Computed values

- CH₃C(O)NCH(a) → CH₃C(O)NC(a) + H(a) on the Ru(10-15) facet: RPBE//rev-vdW-DF2 forward barrier Ea,fwd, referenced to the adsorbed reactant 0.45 eV
- low-density amorphous InGaZnO₄ (4.75 g/cm³), In atom (bonded to 5 O; to 6 O without the defect; 2.23 Å from the defect) at an O vacancy (charge +2; the missing O was bonded to 3 In; nearest metals In at 2.2 Å, In at 2.3 Å, In at 2.6 Å, Ga at 3.3 Å and Zn at 3.7 Å): HSE06 on r²SCAN geometries (remark: such values missed their lab check, which had only other elements; a learned potential made the glass; includes a lasting rearrangement of the glass) ¹¹⁵In quadrupolar coupling constant C_Q 312 MHz
- zincblende BP, phosphorus-site nitrogen, uncharged: HSE06 (partly with r²SCAN force constants) + T-matrix and Boltzmann transport (remark: the same calculation in r2SCAN missed its lab check) critical defect density nc for a 10% loss of lattice thermal conductivity (LTC) at 300 K 2.6e+19 per cm³, critical defect density nc for a 50% loss of lattice thermal conductivity (LTC) at 300 K 4.4e+20 per cm³
- wet-chemical oxidation of silicon by an aqueous HCl/H₂O₂ mixture as modeled at the Si-Si bond of the SiH₂(SiH₃)-SiH₃ cluster, 3 extra waters included explicitly, relative to the preassociated etchant at 1 M, single-step oxidation path: PBE0-D3(BJ)/SMD//B3LYP-D4 (remark: this method missed its lab check) G(reactant complex) − G(separated reactants) at 25 °C 29.4 kJ mol⁻¹, Gibbs energy of the transition state relative to the separated reactants (2 Si-O bonds form, Si-Si breaks, O-O breaks and H transfer, 25 °C) 126.0 kJ/mol, ΔGPC relative to isolated reactants (T = 25 °C) -443.6 kJ mol⁻¹
- 4H-SiC, oxygen–boron defect pair (Oᵢ–B(Si)), ground-state configuration in each charge state: DD-r²SCAN (remark: not checked against measurements) V_rel (q = 0) 5.7 Å³, rate of change of formation energy with (001) in-plane biaxial tensile strain at charge 0 -142 meV/%, rate of change of the formation energy with uniaxial-stress tensile strain along [100], q = 0, lowest value over orientations -125 meV/%, dE_f/dε for uniaxial stress ∥ [100] (ε > 0 in tension, q = 0, max. over orientations) 81 meV/%
- gas-phase reaction Pt(MeCp)Me3 + HF → Pt(MeCp)Me2F + CH4: ωB97M-V//PBE0-D3(BJ) (remark: not checked against measurements) molar enthalpy of reaction, Δ_rH_m, at 298 K 4.6 kJ mol⁻¹, ΔrG (298 K, 1 bar) 6 kJ mol⁻¹, ΔrG (500 K, 1 bar) 7 kJ mol⁻¹, ΔrG (700 K, 1 bar) 9 kJ mol⁻¹
- sublimation of crystalline Ta₄Cl₁₆F₄ as intact molecules, molecular crystal, SG I-4, 1 f.u./primitive cell: PBE0-D4//rev-vdW-DF2 (remark: the same calculation in rev-vdW-DF2 missed its lab check on differences between like compounds) static sublimation energy without vibrational contributions 131.9 kJ mol⁻¹, Δ_subH at 298 K 126.9 kJ mol⁻¹, D4 dispersion contribution to the static sublimation energy 157.5 kJ mol⁻¹
- α-Al2O3 in R-3c, interstitial H next to interstitial H, charge +1, spin 1/2, about C1 symmetry, nucleus: O with 4 Al at 1.87 to 2.01 Å and 1 H at 1.94 Å, 1.94 Å from the atom with the most spin: DFT-HSE06 (remark: this charge is never the stable one) smallest-magnitude principal value of the ¹⁷O hyperfine tensor -22.6 MHz, oxygen-17 hyperfine interaction tensor eigenvalue with the middle absolute value -22.7 MHz, ¹⁷O A-tensor eigenvalue of largest magnitude -53.3 MHz, core correction A1c to the ¹⁷O Fermi-contact hyperfine coupling 7.74 MHz
- tetragonal P4mm BaTiO₃(001) ferroelectric capacitor with Fe(001) electrodes under short-circuit boundary conditions, 17 cation layers, TiO₂-terminated, bcc Fe strained to match the film, abrupt interfaces, single domain: PBEsol on r²SCAN+rVV10 geometries (remark: the same calculation in r2SCAN+rVV10 missed its lab check; carriers spilled into the film in r2SCAN+rVV10, so barriers and fields reflect a pinned band edge, not the interface; includes any change in the interface's bonding) ferroelectric modulation of the electron barrier height (polarisation away from minus towards the electrode) 0.28 eV
- reaction MoH2Cp2* → MoHCp2* + H* on Mo(110) precovered with 1.1 (Cp) per nm², cell cross-section 1.75 nm^2: harmonic transition-state theory on optB88-vdW//rev-vdW-DF2 (remark: the same calculation in rev-vdW-DF2 missed its lab check on clean surfaces' barriers; it may split as it lands; the barrier may be far too high, as the path may not begin at the reactant's lowest pose; only an estimate, as no saddle converged; may be too fast, as any rise to the separated fragments isn't counted) log10 kf(200 °C) in s⁻¹ 10.1, log10 kf(300 °C) in s⁻¹ 10.8, log10 kf(400 °C) in s⁻¹ 11.2
- ZrCl₄ on fluorinated bixbyite In₂O₃(111) (3.4 bridging F/nm²), non-dissociative adsorption, θ = 0.56 nm⁻²: r²SCAN+rVV10 (remark: a bond of the surface opens) shortest interfacial Cl-In bond, adsorbate Cl to substrate In 2.61 angstrom, shortest interfacial Zr-O bond, adsorbate Zr to substrate O 2.19 angstrom, shortest interfacial Zr-F bond, adsorbate Zr to substrate F 2.00 angstrom, largest change in Zr-Cl bond length on adsorption 0.288 angstrom
- W(C₆H₆)₂/W(110) adsorption system: detailed balance with unit sticking on r²SCAN+rVV10//rev-vdW-DF2 (remark: the same calculation in rev-vdW-DF2 missed its lab check on binding energies) lg(k_des/s⁻¹) at T = 200 °C -8.1, lg(k_des/s⁻¹) at T = 300 °C -3.9, lg(k_des/s⁻¹) at T = 400 °C -1.0